Ga4Au3PdY2 (P-4m2) | HSE06 | calculated energy gap: 0.00 eV
CdSr2SeO6 (Fm-3m), cell parameters taken from Ba2CdSeO6 | SCAN | calculated energy gap: 0.29 eV
CH7N7O4 (Pc), (001) in-plane biaxial strain of +3.6%, no out-of-plane cell relaxation | HSE06+D3(BJ) | calculated energy gap: 4.10 eV
Ir7Pb (Fm-3m) | HSE06 | calculated energy gap: 0.00 eV
In4BNP4 (R3m) | r2SCAN | calculated energy gap: 0.00 eV
TiIr (P4/mmm), -2.4% uniaxial strain along [001] | HSE12s+SOC | calculated energy gap: 0.00 eV [expt.: unstrained TiIr (phase not stated): band gap = 0 eV (a metal, no gap)]
PdPtCaGe2 (I-4m2), cell parameters taken from CaCoPdGe2 | r2SCAN | calculated energy gap: 0.00 eV
RhRuP (F-43m) | HSE06 | calculated energy gap: 0.00 eV
SnGeO4 (Cm) | DD-r²SCANH | calculated energy gap: 4.05 eV
SO2 (P21) | LDA | calculated energy gap: 2.36 eV
Sn2SSe3 (P3m1) | LDA | calculated energy gap: 0.00 eV
AlGaTeSSe (Pc), +2.25% shear strain between [100] and [010] | r2SCAN | calculated energy gap: 2.23 eV
Cu2Cr2SbS6 (C2/m), two-up, one-down spin sequence | HSEsol | calculated energy gap: 0.00 eV
Cu2LaSi (Cmcm) | vdW-DF3-opt2 | calculated energy gap: 0.00 eV
AgNiCo3Nb (R3m) | LDA | calculated energy gap: 0.00 eV
Ba2Ge2AsP3 (C2), uniaxially strained by -1.6% along [001] | M11 | calculated energy gap: 4.68 eV